DFT results

formula, symmetry, case, theory, calculated minimum direct band gap [eV]
(112̄0) ordered Ga₀.₈Al₀.₂As₀.₈Sb₀.₂ surface, R3m, d_slab = 4.1 Å, hybrid DFT (HSE06), 2.341